First-principles data

[HISS] Fe4Pd5 [I4/mmm, tetragonal] (remark: doubtful: it relaxed to a cell whose proportions differ from the given one's by over 8%): volume = 14.9 A^3/atom
[DFT-HSE06] Y4Au3Cd [P4/mmm]: density of electronic states g(E) within roughly 0.2 eV on either side of the Fermi level = 0.474 states/eV per atom
[DFT-HSE06] AgInBr4 [I-4], at 3 GPa: calculated band gap E_g = 3.23 eV
[SOGGA11] Bi2O2S [P-3m1, trigonal], +2% (0001) biaxial strain: direction-averaged in-plane stress σ_ip (positive for tension) = 2.421 GPa